First-principles data

B2GP-PLYP-D3(BJ)//ωB97X-D3(BJ) predicts that the removal of NH2 from gaseous TaCl4(NH2) to leave TaCl4 (remark: not checked against measurements) has a bond cleavage energy at 0 K of 3.73 eV. ωB97M-V//ωB97X-D3(BJ) gives the gas-phase dissociative ionization e⁻ + InH2Ph → InHPh⁺ + H + 2 e⁻ (remark: not checked against measurements) a thermodynamic threshold (T = 0 K) of 9.21 eV. transition-state theory on r2SCAN-D4//PBE0-D3(BJ) predicts that the gas-phase reaction SnCl3(NMe2) → SnHCl3 + MeN=CH2 (remark: not checked against measurements) has a log10 of the HPL rate constant k∞ in s⁻¹ at 200 °C of -12.0, a log10 of the HPL rate constant k∞ in s⁻¹ at 300 °C of -7.6 and a log10 of the HPL rate constant k∞ in s⁻¹ at 400 °C of -4.4. r2SCAN ΔSCF on HSE06 geometries gives a Si atom (bonded to 1 O at 1.65 Å and 3 Si at 2.34 to 2.38 Å; 5.0 Å from the defect's centre; 2.3 Å into the Si from the interface) at interstitial H (charge 0; spin moment 1 μB; 0.4 Å into the Si from the interface) in a stack of Si4O5N2/Si(001) interface (remark: atoms' shifts narrowly missed their lab check; one small model of the interface; the mean of any spin-split line; the frozen core made Si's shifts 12% too large in test molecules) a Si 2p CLS vs. the same atom with the defect absent of -0.02 eV. HSE06 hybrid DFT predicts that the O-O pair (O_{i}–O_{i}) in monoclinic hafnium(IV) oxide (in its lowest form at each charge) (remark: the supercell may bias an open shell's anisotropy; not checked against measurements) has a lowest eigenvalue of the elastic dipole tensor in charge state +1, with the Fermi level at the VBM (positive for lattice expansion) of 6.5 eV, an intermediate principal double-force moment of the defect (elastic dipole, positive = expansive), charge +1, Fermi level at the top of the valence band of 14.2 eV and a largest elastic dipole eigenvalue at charge +1, Fermi energy at the valence-band maximum (positive if the lattice expands) of 16.2 eV. HSE06 on r2SCAN+rVV10 geometries gives Zn+Zr co-substituted rocksalt GaN (cation-site fractions: 25% Zn, 25% Zr) (stress-free, one quasi-random Ga24Zn12Zr12N48 cell) (remark: the same calculation in r2SCAN+rVV10 missed its lab check) an E − Ewz of 414.9 meV per formula unit. transition-state theory on ωB97M-V//PBE0-D3(BJ) gives the gas-phase reaction TiCp2(OtBu)2 → TiCp2(OH)(OtBu) + Me2C=CH2 (remark: not checked against measurements) a log10 of the HPL rate constant k∞ in s⁻¹ at 200 °C of -12.3, a log10 of the HPL rate constant k∞ in s⁻¹ at 300 °C of -7.7 and a log10 of the HPL rate constant k∞ in s⁻¹ at 400 °C of -4.5. ωB97M-V//ωB97X-D3(BJ) gives the gas-phase dissociation ZnMe2(py)⁺ → ZnMe2⁺ + pyridine (py: pyridine) (remark: not checked against measurements) a fragmentation energy at 0 K of 1.98 eV. r2SCAN meta-GGA gives an O atom (bonded to 1 Ga and 2 Zn; 3.45 Å from the defect) at interstitial H (charge +1; as a hydroxyl; nearest metals Zn at 2.4 Å, Zn at 2.4 Å, Ga at 2.7 Å, In at 2.9 Å and Zn at 3.4 Å) in amorphous InGaZnO4 of low density (4.75 g/cm³) (remark: not checked against measurements; a learned potential made the glass; without the cell's charged background, about 0.2 eV higher per unit of positive charge; with the core hole its sign may differ) an O 1s BE shift (initial state only) vs. mean O BE of the defect-free film of 0.32 eV and an initial-state O 1s core-level shift (CLS) from the same atom's binding energy in the pristine structure of 0.34 eV. r2SCAN+rVV10 gives the reaction O-Zr(NMe2)3* + H2O + H2O → O-Zr(NMe2)2(OH)* + HNMe2 + H2O (co-reactant's ligand exchange; following O-H* + Zr(NMe2)4 → O-Zr(NMe2)3* + HNMe2; the grafted Zr is bonded to one O and one OH of the surface) on α-cristobalite SiO2(101) surface with a single-silanol density of 4.9 nm⁻² (1.63 nm² cell) a d(H–O) at the TS (bond formed) of 1.43 Å, a d(H–N) at the TS (bond formed) of 1.29 Å, a d(Zr–O) at the TS (bond formed) of 2.21 Å, a R(O-H) in the transition-state geometry, shorter of the two bonds broken of 1.07 Å, a transition-state interatomic distance of the O–H bond broken in the reaction, larger of two values of 1.23 Å and a TS bond length of the Zr–N bond that is cleaved of 2.22 Å. r2SCAN+rVV10 gives monoclinic P21/c ZrO2 with 6.25% cation-site Y doping and 1.56% of O sites vacant for charge compensation (clamped to the polar phase's (111) plane at +1% biaxial strain, in its own lowest orientation, one quasi-random Zr30Y2O63 cell) a V per cation of 33.88 Å^3 and a mean in-plane stress (tensile positive) of -5.0 GPa. DD-PBE0 on r2SCAN geometries gives an added In atom in hydrogenated amorphous silicon carbide with 42% H (SiC:H) (charge 0, mean over cells' lowest sites) (remark: not checked against measurements; the glass is a bond-switching model) a solution energy relative to a free In atom of -0.05 eV.